Simulation summary

## CaAg₇Al₅ [No. 44]
r²SCAN results
formation enthalpy: -0.17 eV atom⁻¹

## WNi₅Cu₂ [No. 139]
r²SCAN results
electronic DOS at the Fermi energy: 0.84 per eV per atom